Within DFT-HSE06, a (11-1)-oriented surface of tavorite vanadium fluorophosphate (terminated by half a layer of O over P, half a layer of O and 2 O, from the bulk band edges) is found to have a CBM depth below vacuum of 8.26 eV.

Within r2SCAN+rVV10, a (10-14)-oriented surface of SnSb2Te4 in R-3m (terminated by Te over Sb, from the bulk band edges) is found to have a CBM depth below vacuum of 4.23 eV.